We ran rev-vdW-DF2 on titanium-site iron (next to 3 Se and 3 Te) in ordered TiS0.5SeTe0.5 (P3m1) (1 out of 8) and found that its density of electronic states g(E) within roughly 0.4 eV on either side of the Fermi level is 0.614 states/eV per atom.
We ran PBE+D3 on PbSnI6 (R3) and found that its elastic stiffness c13 is 7.40 GPa, its elastic stiffness c33 is 18.36 GPa, its elastic stiffness c44 is 4.91 GPa and its VRH Poisson's ratio is 0.301.
We ran DFT (PBE) on the (11-20) face of wurtzite Si0.5Ge0.5 (hydrogen-terminated film, 5.9 Å thick) and found that its electron affinity (EA) is 2.93 eV.
We ran DFT (PBEsol) on tantalum-site molybdenum in ordered LiTa0.5Nb0.5O3 (R3) (1 out of 4) and found that its lattice parameter a is 5.132 Å, its c-axis lattice parameter is 13.77 Å, its ⟨d⟩ from the doped site to its 6 NNs is 1.956 Å and its relative change in mean atomic volume is -0.399 %.
We ran HSE06@PBE on zirconia (ZrO2) (P42/nmc) and found that its computed smallest valence-to-conduction band gap at the same k-point is 6.190 eV. Experiment gives ZrO2 (tetragonal, P42/nmc) a smallest direct gap of 5.87 eV (film, nanostructure, 5 nm layers in Al2O3 nanolaminate, Al2O3 absorption subtracted, optical transmission and reflection).
We ran PBE+D3(BJ) on a 2D form of ordered In0.5Ga0.5Se0.5Te0.5 (Cm) (thickness of 3 layers) (remark: doubtful) and found that its electron affinity (EA) is 4.32 eV.
When the (010) face of InGa2PSb2 (Imm2) (8.6 Å slab) is calculated with PBE+D3, the valence band maximum below the vacuum level is 4.30 eV.
We ran DFT (PBE) on the (010) face of AuCuSn2 (Imm2) (10.5 Å slab) and found that its computed bandgap energy is 0.00 eV.
When ZrSiC2 (P63mc) is calculated with DFT-LDA, the computed smallest valence-to-conduction band gap at the same k-point is 0.813 eV.
When oxygen-site fluorine (6-fold site) in tetragonal strontium hafnate (1 out of 18) is calculated with SevenNet-0 (machine-learned potential), the substitutional energy is 1.03 eV.
We ran DFT (PBEsol) on the (10-10) face of CoNi (R-3m) (4.2 Å slab) and found that its total magnetic moment per atom is 1.24 μ_B/atom.
We ran DFT (PBEsol) on the (010) face of ordered In0.5Al0.5P (Pmc21) (13.8 Å slab) and found that its valence band maximum below the vacuum level is 5.37 eV.
We ran DFT (PBEsol) on Ti4Cu2O (F-43m) and found that its lattice parameter a is 11.32 Å.
When a neutral H interstitial in Pd (Fm-3m) (27-atom cell) is calculated with DFT (PBEsol), the largest atomic shift in the host crystal is 0.023 Å.
We ran PET-OMAD-S (machine-learned potential) on LaRu2P2 (I4/mmm) and found that its volume per atom is 17.1 Å³ per atom.
We ran vdW-DF on the (110) face of rocksalt strontium telluride (9.4 Å slab) and found that its valence band maximum below the vacuum level is 4.00 eV.